Calculated properties

| Formula | Space group | Case | Functional | Remark | Result |
|---|---|---|---|---|---|
| aqueous cleavage of the Ti-N bond of Ti(OH)3-NHTi(OH)3 (a cluster model of the oxidised surface of a nitride of Ti) by two HF | - | pathway with the new ligand coordinating to the metal first, 3 additional explicit waters, preformed etchant complex at 1 mol/L | B3LYP-D4/C-PCM | this method missed its lab check; rough, as its top isn't a saddle; the metal has fewer neighbors than in many solids, so may react far more easily than its film; the metal may hold too few waters; ωB97M-V's barriers on metals are below measured ones; forms with a further bridge, which can be much lower, were left out | Gibbs energy rise at 25 °C (between the two points that set ωB97M-V's barrier) 42.3 kJ/mol |
| amorphous SiO2 with 4.1 OH per nm² | - | reaction O-[C3H9Si]* + InMe3 → O-InMe2* + [C3H9Si]Me (InMe3 = trimethylindium) at a full inhibitor layer of (dimethylamino)trimethylsilane (bound by SiMe3(NMe2) + H* → SiC3H9* + C2H7N; 2.8 per nm²), less one molecule per cell,, 1.45 nm² cell, gas at 10 Pa | transition-state theory on rev-vdW-DF2//r2SCAN+rVV10 | not checked against measurements; one patch of a glass that a learned potential made; the slab has a lower form; with estimated vibrations | log10 of the net rate per site in s⁻¹, ignoring competing reactions (150 °C) -22.5; log10 of the net rate per site in s⁻¹, ignoring competing reactions (250 °C) -18.6; log10 of the net rate per site in s⁻¹, ignoring competing reactions (350 °C) -15.9 |
| wurtzite Al0.75Sc0.25N with Zn on 12.5% of the cation sites and compensating vacancies on 4.17% of the N sites | - | zero external stress, single Al30Sc12Zn6N46 SQS cell, concerted ferroelectric switching via layered hexagonal geometry | DFT-LDA | the same calculation in r2SCAN+rVV10 missed its lab check; real films switch at far lower fields | intrinsic coercive field from the path's steepest slope (forward) 9.2 MV/cm; intrinsic coercive field from the path's steepest slope (backward) 8.6 MV/cm |
| amorphous In-Ga-Zn oxide (In:Ga:Zn = 1:3:2) | - | O vacancy (charge +1; the missing O was bonded to 3 Ga; nearest metals Ga at 1.9 Å, Ga at 1.9 Å, Ga at 2.1 Å, Ga at 3.5 Å and Ga at 3.6 Å) | HSE06 on r2SCAN geometries | not checked against measurements; a learned potential made the glass; this form is never the stable one in HSE06 | standard deviation of the whole ESR pattern from In, Ga and H hyperfine splittings 121.6 mT; standard deviation of the whole ESR pattern from In, Ga and H hyperfine splittings (without the nucleus that adds most) 7.2 mT; participation ratio of the spin (as a share of a cell of about 170 atoms) 0.021 |
| amorphous SiO2 (densified) containing one interstitial Al atom | - | q = 0, mean over supercells | r2SCAN+rVV10 on r2SCAN geometries | not checked against measurements; the glass is a bond-switching model | barrier to migrate 10 Å from its lowest site 2.87 eV |
| aqueous-phase [La(HO2)(OH)(H2O)6]+ | - | distorted capped square antiprismatic, singlet, ligand bound by 1 O and 1 OH, protonated at coordinated O; ligand, in any protonation state: peroxide | ωB97M-V/SMD//B3LYP-D4 with no outer waters | - | intrinsic atomic orbital charge on La 1.66 e; intrinsic atomic orbital charge on the HO2 ligand -0.62 e; mean intrinsic atomic orbital charge per water ligand 0.10 e; intrinsic atomic orbital charge on the hydroxide ligand -0.62 e; intrinsic atomic orbital charge on the most positive H 0.426 e |
| gas-phase reaction InMe2(O2CH) → InHMe2 + CO2 | - | - | r2SCAN-D4//PBE0-D3(BJ) | not checked against measurements | reaction enthalpy at 298 K 115.4 kJ/mol |
| thermal ALD of RuSi on Ru/Si-terminated CsCl-type RuSi(110) from RuCp2, then Si2H6 | - | doses: 10 Pa for 2 s then 100 Pa for 10 s, with 5 s purges | a mean-field microkinetic model on optB88-vdW//rev-vdW-DF2 (worse than guessing on published processes) | this model missed its lab check; growth from the precursor alone may be false; the model has no sink for the precursor's carbon, so any that stays limits growth; no growth of RuSi, with solid SiC favoured; that may be false, as this functional puts deposition too far uphill | net Ru growth per cycle (100 °C) 0.00 atoms/nm²; net Si growth per cycle (100 °C) 0.00 atoms/nm²; net Ru growth per cycle (200 °C) 0.00 atoms/nm²; net Si growth per cycle (200 °C) 0.00 atoms/nm² |
| diamond cubic Si | Fd-3m | Ga migration by the interstitial mechanism, path: the lowest for long-range travel, charge +1 | HSE06 hybrid DFT | the same calculation in r2SCAN missed its lab check | migration volume (positive if pressure raises the barrier) 2.4 Å³; slope of the migration barrier with tensile biaxial strain in the (001) plane -19 meV/%; slope of the migration barrier with tensile strain under uniaxial stress along [110] (minimum over orientations) -65 meV/%; slope of the migration barrier with tensile strain under uniaxial stress along [110] (maximum over orientations) 48 meV/% |
| vacancy of Se beside a vacancy of Se across the layer in free-standing monolayer 2H-WSe2 | - | - | rev-vdW-DF2 | such values missed their lab check | transition level above valence band (0/-1) 1.41 eV; transition level below conduction band (0/-1) 0.19 eV; transition level relative to the vacuum level (0/-1) -3.90 eV; transition level above valence band (-1/-2) 2.18 eV; transition level below conduction band (-1/-2) -0.58 eV; transition level relative to the vacuum level (-1/-2) -3.14 eV |
| gas-phase reaction AlH2(Me-amd) → AlH + HMe-amd | - | HMe-amd: N,N'-dimethylacetamidine, Me-amd: N,N'-dimethylacetamidinate | PBE0-D3(BJ) | a bond opens before this saddle, over an unknown barrier | magnitude of the transition state's imaginary frequency 1358 cm-1; Al-H distance in the transition state (breaking bond) 1.789 Å; Al-N distance in the transition state (breaking bond) 2.799 Å; N-H distance in the transition state (forming bond) 1.412 Å |
| AlH(N(CH3)2)2 adsorbed on Al/Sc-terminated Al3Sc(111) | - | - | rev-vdW-DF2 | this method missed its lab check on binding energies | harmonic free energy of adsorption at 10 Pa (200 °C) -0.69 eV; harmonic free energy of adsorption at 10 Pa (300 °C) -0.40 eV; harmonic free energy of adsorption at 10 Pa (400 °C) -0.12 eV |
| the reaction SiH2Cl* → SiHCl* + H* on Si-terminated IrSi(011) (axes b < a < c) | - | - | harmonic transition-state theory on RPBE//rev-vdW-DF2 | - | log10 of the forward rate constant in s⁻¹ (200 °C) 11.3; log10 of the forward rate constant in s⁻¹ (300 °C) 11.7; log10 of the forward rate constant in s⁻¹ (400 °C) 11.9; log10 of the backward rate constant in s⁻¹ (300 °C, per site at unit coverages) 9.1 |
| β-Si3N4 | - | Cd_Si, total magnetization (μB): 1 for q = +1, 2 for q = 0 | r2SCAN meta-GGA | the spin is unsure; a lower electronic state was found; one vibration describes it poorly; the carrier changes its orbital on the way; one charge would lose its carrier to a band; such barriers missed their lab check, and real ones can be far lower | classical capture barrier from the configuration-coordinate curves (electron capture at charge +1) 1.39 eV |
| TaN | #187 | (0001) facet, WC-type structure, 17.3 Å slab, with a stepped cut in a cell of 2.94 × 5.09 Å, for the outermost N atom | r2SCAN meta-GGA | r2SCAN probably overstates the clean faces' magnetism | Bader charge -1.37 e; shortest N-Ta distance 1.94 Å |
| reaction SiN(C(CH3)(NCH(CH3)2))(CH(CH3)2)* → iPr-amd* + Si* on Ni/Si-terminated NiSi(111) | - | iPr-amd: N,N'-diisopropylacetamidinate | r2SCAN+rVV10//rev-vdW-DF2 | not checked against measurements | reaction energy (each species adsorbed separately) -0.30 eV |
| pristine NiAl(110) | - | N atom (bonded to O, and to 2 Ni and Al of the surface) of intact adsorbed NO, surface concentration Γ = 1.08 nm⁻² | r2SCAN ΔSCF on r2SCAN+rVV10 geometries | its lab check passed, but had no case like this | core-level N 1s binding energy (from the Fermi level, calibrated to one measured line) 398.46 eV |
| gas-phase reaction Hf(NMe2)3(OEt) → Hf(NMe2)3(OH) + C2H4 | - | - | transition-state theory on r2SCAN-D4//PBE0-D3(BJ) | not checked against measurements | log10 of the high-pressure rate constant in s⁻¹ (200 °C) -16.0; log10 of the high-pressure rate constant in s⁻¹ (300 °C) -10.9; log10 of the high-pressure rate constant in s⁻¹ (400 °C) -7.2 |
| CpH adsorbed on Si-terminated Mo3Si(110) | - | - | optB88-vdW//rev-vdW-DF2 | the same calculation in rev-vdW-DF2 missed its lab check on binding energies | harmonic free energy of adsorption at 10 Pa (200 °C) 0.16 eV; harmonic free energy of adsorption at 10 Pa (300 °C) 0.45 eV; harmonic free energy of adsorption at 10 Pa (400 °C) 0.74 eV |
| amorphous WO3 surface bearing 4.1 OH groups per square nanometer, a model of the native oxide on W metal | - | reaction MoCl5 → MoCl4* + Cl* at a full inhibitor layer of bis(dimethylamino)dimethylsilane (bound by SiMe2(NMe2)2 + 2 H* → SiC4H13N* + C2H7N; 2.0 per nm²), less one molecule per cell,, lateral cell area: 1.46 nm² | rev-vdW-DF2//r2SCAN+rVV10 | not checked against measurements; one patch of a glass that a learned potential made | reaction energy (from the separated reactants to the adsorbed products) -1.10 eV |
| dissociative ionization of gas-phase TaHF2 by electron impact to give TaF2⁺ + H + 2e⁻ | - | - | ωB97M-V//ωB97X-D3(BJ) | not checked against measurements; a ground state's spin is unsure | thermochemical threshold energy at 0 K 11.23 eV |
| Gd-substituted polar orthorhombic ZrO2 with Gd on 6.25% of cation sites and 1.56% of the O sites vacant to compensate it | - | (001) film, biaxial strain ε = +1%, one quasi-random cation arrangement in a Zr30Gd2O63 cell | r2SCAN+rVV10 | - | mean Born effective charge of Gd 4.05 e; mean Born effective charge of Zr 5.34 e; mean Born effective charge of O -2.67 e |
| amorphous MoO3 with 4.1 OH per nm² (a model of molybdenum's native oxide) | - | reaction O-H* + MoCl5 → O-MoCl4* + HCl at a full inhibitor layer of 3-hexyne (bound by hexyne + H* → C6H11*; 2.7 per nm²), less one molecule per cell,, 1.46 nm² cell | optB88-vdW//r2SCAN+rVV10 | not checked against measurements; one patch of a glass that a learned potential made | reaction energy (from the separated reactants to the separated products) -0.05 eV |
| H-covered In0.5Ga0.5P(001)-2×2 | - | band of the wag of PH2 bonded to P (one mode per cell) at the reacting site after the step PH3(g) + H* → PH2* + H2(g) (at a surface P atom; with one H on each dimer), lateral cell size 1.3 nm² | r2SCAN+rVV10 | the product may have lower forms | harmonic wavenumber 716 cm-1; harmonic wavenumber with D in place of H 534 cm-1 |